Within DD-r²SCAN, the Sc-S pair (Sc_Hf–S_O) in baddeleyite-type HfO2 (in its lowest form at each charge) (remark: not checked against measurements) is found to have a charge-state -1 relaxation volume, Fermi level pinned to the valence band edge of 5.0 Å3, a relaxation volume in charge state -1 with the Fermi level at the conduction band minimum of 3.8 Å3, a slope of defect formation energy vs. (001) biaxial tensile strain, charge state -1, Fermi level at VBM of -295 meV/% and a strain sensitivity of the charged-state formation energy at the VBM, q = -1, uniaxial tensile stress along [100], signed per unit tensile strain of -55 meV/%. Within HSE06, Al on Ge's site next to interstitial H in α-quartz GeO2 (P3121) (in its lowest form at each charge) (remark: not checked against measurements) is found to have a charge-state +1 relaxation volume, Fermi level pinned to the valence band edge of 2.2 Å3 and a relaxation volume in charge state +1 with the Fermi level at the conduction band minimum of 11.2 Å3. Within HSE06, a Bi-vacancy complex (V_Ge–Bi_Ge) in diamond-cubic Ge (Fd-3m, cubic) (in its lowest form at each charge) is found to have a V_rel (q = 0) of -3.7 Å3, a (dE_f/dε_∥)_min over orientations, (001) biaxial strain, tension positive, q = 0 of -13 meV/%, a maximum dE_f/dε over defect orientations for biaxial tensile strain in the (001) plane, charge state 0 of 39 meV/%, a minimum ∂E_form/∂ε over orientations, uniaxial tension along [110] with lateral relaxation, charge state 0 of -10 meV/% and a strain derivative of the defect formation energy for uniaxial stress along [110] (tensile strain positive), charge state 0, maximum over defect orientations of 39 meV/%. Be on Ti's site in rock-salt TiC (Fm-3m) was studied in RPBE (remark: not checked against measurements), where its relaxation volume equals -1.3 Å3, its rate of change of formation energy with (001) in-plane biaxial tensile strain equals 29 meV/% and its slope of defect formation energy vs. axial tensile strain, uniaxial stress in the [100] direction equals 11 meV/%. Sn on Si's site next to Te on Si's site in diamond cubic Si (Fd-3m) (in its lowest form at each charge) was studied in HSE06, where its V_rel (q = 0) equals 21.2 Å3, its slope of the defect formation energy versus biaxial strain in the (001) plane (tensile positive) for charge state 0 equals -163 meV/%, its minimum ∂E_form/∂ε over orientations, uniaxial tension along [110] with lateral relaxation, charge state 0 equals -102 meV/% and its strain derivative of the defect formation energy for uniaxial stress along [110] (tensile strain positive), charge state 0, maximum over defect orientations equals -51 meV/%. Within DD-r²SCAN, the vacancy-Zr pair (V_O–Zr_Sc) in C-type Sc2O3 (in its lowest form at each charge) (remark: not checked against measurements) is found to have a charge-state +1 relaxation volume, Fermi level pinned to the valence band edge of 1.6 Å3, a relaxation volume in charge state +1 with the Fermi level at the conduction band minimum of 2.9 Å3, a (dE_f/dε_∥)_min over orientations, (001) biaxial strain, tension positive, q = +1, E_F = E_VBM of -35 meV/%, a max. slope of formation energy vs. (001) biaxial tensile strain across orientational variants of the defect, q = +1, E_F = VBM of -9 meV/%, a rate of change of the formation energy with uniaxial-stress tensile strain along [110], q = +1, Fermi energy at the valence band edge, lowest value over orientations of -16 meV/% and a maximum strain derivative of the defect formation energy over orientations, uniaxial tension along [110], charge state +1, Fermi level at the VBM of 3 meV/%. Within r2SCAN, He in an interstitial position (He_i) in tetragonal Al3Ru2 (I4/mmm, tetragonal) (another low site, He next to 1 Al and 1 Ru, 1.14 Å from the nearest ideal Al site) (remark: rough, from a coarse k-mesh) is found to have a relaxation volume of 9.9 Å3. Within r2SCAN, Br migration by the interstitial mechanism in TiAlN2 (I41/amd) (at rest Br takes a site of N and pushes that atom out, at the highest saddle for diffusion in three dimensions, Br next to 4 N and 2 Al and 2 Ti, host Al displaced off the lattice sites) (remark: rough, from a coarse k-mesh) is found to have a relaxation volume of 32.5 Å3. The vacancy-Mg pair (V_C–Mg_Si) in 4H-SiC (P63mc, hexagonal) (in its lowest form at each charge) was studied in r2SCAN (remark: not checked against measurements), where its V_rel (q = 0) equals 4.4 Å3, its slope of the defect formation energy versus biaxial strain in the (001) plane (tensile positive) for charge state 0 equals -117 meV/%, its minimum ∂E_form/∂ε over orientations, uniaxial tension along [100] with lateral relaxation, charge state 0 equals -61 meV/% and its strain derivative of the defect formation energy for uniaxial stress along [100] (tensile strain positive), charge state 0, maximum over defect orientations equals -39 meV/%. The Sc-F pair (Sc_Hf–F_O) in ZrHfO4 (Pc, monoclinic) (an ordered alloy, in its lowest form at each charge) was studied in r2SCAN (remark: not checked against measurements), where its charge-state -2 relaxation volume, Fermi level pinned to the valence band edge equals 6.4 Å3, its relaxation volume in charge state -2 with the Fermi level at the conduction band minimum equals 2.2 Å3, its slope of defect formation energy vs. (001) biaxial tensile strain, charge state -2, Fermi level at VBM equals -40 meV/% and its strain sensitivity of the charged-state formation energy at the VBM, q = -2, uniaxial tensile stress along [100], signed per unit tensile strain equals 47 meV/%. Within HSE06, the O-Hf pair (O_i–Hf_Y) in cubic Y2O3 (in its lowest form at each charge) (remark: not checked against measurements) is found to have a charge-state -2 relaxation volume, Fermi level pinned to the valence band edge of 4.1 Å3 and a relaxation volume in charge state -2 with the Fermi level at the conduction band minimum of -5.2 Å3. Within r²SCAN (VASP), Zr_Au at the (111) CTB in cubic Au (Fm-3m, cubic) is found to have a defect relaxation volume away from the fault, in the bulk-like region of 3.6 Å3.